{"formula": "BaRhO6I", "sg": "P312", "case": "(11-20) surface, d_slab = 10.5 Å", "xc": "r²SCAN", "valence band maximum below the vacuum level [eV]": 5.50}
{"formula": "Rb2LiRhH6", "sg": "P-3m1", "case": "(11-20) surface, 11.8 Å film", "xc": "HSE06", "valence band maximum below the vacuum level [eV]": 5.21}
{"formula": "Al2BAs3", "sg": "Imm2", "case": "(100) surface, d_slab = 11.2 Å", "xc": "HISS+SOC", "valence band maximum below the vacuum level [eV]": 5.88}
{"formula": "Li2BaSrBi2", "sg": "P-3m1", "case": "(11-20) surface, d_slab = 9.9 Å", "xc": "HSE06", "valence band maximum below the vacuum level [eV]": 3.56}
{"formula": "Co2TeO3Cl2", "sg": "P21/m", "case": "sheet, number of layers: 1", "xc": "r²SCAN", "valence band maximum below the vacuum level [eV]": 6.76}
{"formula": "InAl2P2Sb", "sg": "I-4m2", "case": "(100) surface, d_slab = 4.1 Å", "xc": "HSE06", "valence band maximum below the vacuum level [eV]": 5.36}
{"formula": "monoclinic GeO2", "case": "(001) surface, d_slab = 4.4 Å", "xc": "HSE06", "valence band maximum below the vacuum level [eV]": 8.18}
{"formula": "RbCaSb", "sg": "P4/nmm", "case": "(100) surface, d_slab = 13.3 Å", "xc": "vdW-DF3-opt2", "valence band maximum below the vacuum level [eV]": 3.70}
{"formula": "InGaBP3", "sg": "Cm", "case": "(010) surface, d_slab = 7.3 Å", "xc": "LDA", "valence band maximum below the vacuum level [eV]": 5.41}
{"formula": "Ge5Si", "sg": "P-62m", "case": "(10-10) surface, H-terminated 11.9 Å slab", "xc": "HSEsol", "valence band maximum below the vacuum level [eV]": 4.70}
{"formula": "ZnAs2", "sg": "P21/c", "case": "(001) surface, d_slab = 7.8 Å", "xc": "PBEsol", "valence band maximum below the vacuum level [eV]": 4.72}
{"formula": "MgPb4S4Se", "sg": "C2/m", "case": "(100) surface, d_slab = 11.8 Å", "xc": "r²SCAN", "valence band maximum below the vacuum level [eV]": 4.52}
{"formula": "PtOF2", "case": "fluorine-site selenium (2-fold site) in a sheet, site fraction 1/16", "xc": "PBEsol", "remark": "doubtful", "valence band maximum below the vacuum level [eV]": 7.21}
{"formula": "C3N2H4I", "sg": "C2/m", "case": "sheet, number of layers: 1", "xc": "r2SCAN+D4", "valence band maximum below the vacuum level [eV]": 5.77}
{"formula": "Bi2Sb2Ga2Te9", "sg": "C2/m", "case": "sheet, 2-layer-thick film", "xc": "LDA", "valence band maximum below the vacuum level [eV]": 5.04}
{"formula": "Hg2SnSiAs4", "sg": "I-4", "case": "(100) surface, d_slab = 9.0 Å", "xc": "HISS", "valence band maximum below the vacuum level [eV]": 5.41}
{"formula": "CaMg2AsSb", "sg": "P3m1", "case": "(11-20) surface, d_slab = 11.2 Å", "xc": "r²SCAN", "valence band maximum below the vacuum level [eV]": 4.55}
{"formula": "In2AlAs3", "sg": "C2221", "case": "(110) surface, 11.3 Å film", "xc": "rMS-RPBEl", "valence band maximum below the vacuum level [eV]": 4.56}
{"formula": "YZnPS", "sg": "R-3m", "case": "sheet, 2 layers", "xc": "rVV10", "valence band maximum below the vacuum level [eV]": 6.29}
{"formula": "Cd2In2O5", "sg": "R3m", "case": "(11-20) surface, d_slab = 5.3 Å", "xc": "HSEsol+SOC", "valence band maximum below the vacuum level [eV]": 6.21}
{"formula": "LiScF4", "sg": "I41/a", "case": "(001) surface, d_slab = 12.5 Å", "xc": "HSE06", "valence band maximum below the vacuum level [eV]": 10.83}
{"formula": "RbNa2TaSe4", "sg": "I-42m", "case": "(100) surface, d_slab = 3.8 Å", "xc": "r²SCAN", "valence band maximum below the vacuum level [eV]": 5.68}
{"formula": "KHBr2", "sg": "I4/mcm", "case": "(100) surface, 14.5 Å film", "xc": "HISS+SOC", "valence band maximum below the vacuum level [eV]": 7.68}
{"formula": "Ti2Te3", "sg": "C2/m", "case": "(001) surface, d_slab = 17.3 Å", "xc": "MS-B86bl", "valence band maximum below the vacuum level [eV]": 4.27}